TiN(100) (clean surface), N atom (in C4H10N; bonded to H and C, and to Ti of the surface) of the adsorbed product of the step SiH2(NHtBu)2 → SiH2(NHtBu)* + NHtBu*, coverage 0.86 per nm²; r2SCAN on r2SCAN+rVV10 geometries (remark: the program warned about the relaxation's electronic state; the product may have lower forms; the hole is probably overscreened in this small cell); Bader charge of N (with the core hole, counting its charge): -1.23 e; adsorbate's gain of Bader electrons with the core hole (which overstates the charge transfer): 0.52
(0001) surface of AlN with three fluorine atoms for every four outermost aluminum atoms, surface N atom (bonded to Al, and to C of the adsorbate; 0.2 Å below the adsorbate-free surface's top heavy atom) beside reacted CF2 (split into C (on Al and N) and 2 × F (on Al)), coverage 1.00 per nm²; r2SCAN on r2SCAN+rVV10 geometries (remark: the slab has an unscreened polarization field; other products may be lower); Bader charge of N (ground state): -1.50 e; Bader charge of N (with the core hole, counting its charge): -1.23 e
Ti<sub>2</sub>AlC (P6<sub>3</sub>/mmc), interstitial N atom (N<sub>i</sub>), most stable site, N next to 3 Al and 2 Ti; r²SCAN; Bader charge of N: -2.31 e; Bader volume of N: 14.8 Å³
hexagonal BN, B–H complex (B<sub>N</sub>–H<sub>i</sub>), at the measured lattice, charge +1; r²SCAN; Bader charge of N (mean over 2 atoms 2.8 Å from the defect's centre): -2.20 e; Bader charge of B (mean over 2 atoms 2.9 Å from the defect's centre): 2.23 e; Bader charge of N (one atom 2.9 Å from the defect's centre): -2.20 e; Bader charge of N (mean over 2 atoms 3.0 Å from the defect's centre): -2.17 e; Bader charge of B (mean over 2 atoms 3.3 Å from the defect's centre): 2.22 e; Bader charge of B (one atom 3.4 Å from the defect's centre): 2.22 e
bare Cu(111) slab, N atom (bonded to 2 C and Sb) of intact adsorbed Sb(NMe2)3, coverage 1.14 per nm²; r2SCAN on r2SCAN+rVV10 geometries; Bader charge of N (ground state): -1.30 e; Bader charge of N (with the core hole, counting its charge): -1.19 e; adsorbate's gain of Bader electrons with the core hole (which overstates the charge transfer): 0.74
amorphous HfO2 with 6.7 OH per nm², N atom (bonded to 2 C and Al; accepting an H bond from O) of intact adsorbed Al(NMe2)3, coverage 0.84 per nm²; r2SCAN on r2SCAN+rVV10 geometries (remark: one small patch, and a learned potential made the glass; at best metastable, as a reacted form is lower); Bader charge of N (ground state): -1.47 e; Bader charge of N (with the core hole, counting its charge): -1.29 e; adsorbate's gain of Bader electrons with the core hole (which overstates the charge transfer): 0.17